Computed values

1. InGaZnO4 with an amorphous structure, H atom (of a hydroxyl; nearest O at 0.991 and 1.74 Å; its O has Ga at 2.09 Å (which has 5 O), In at 2.11 Å (5 O), Zn at 2.23 Å (5 O)) at interstitial H (charge +1; as a hydroxyl; nearest metals In at 2.5 Å, Ga at 2.6 Å, Ga at 2.7 Å, Zn at 2.7 Å and In at 3.0 Å): LAK on r2SCAN geometries (remark: such values missed their lab check, which had only other elements; a learned potential made the glass) nuclear quadrupole coupling constant C_Q of ²H 0.214 MHz, EFG asymmetry parameter η 0.07
2. quartz (silicon(IV) oxide) [P3221], N-on-O substitution (NO), charge +1, spin 1, about C1 symmetry, nucleus: O with 2 Si at 1.58 to 1.63 Å, 2.66 Å from the atom with the most spin: PBEsol on HSE06 geometries (remark: HSE06, which gave the structure, may spread the hole too far) a_iso(¹⁷O) -3.17 MHz, anisotropic part b of the ¹⁷O hyperfine interaction (A∥ = a_iso + 2b) -3.58 MHz, ¹⁷O C_Q -4.58 MHz, integrated spin magnetization in the atom's Voronoi volume 0.046 electrons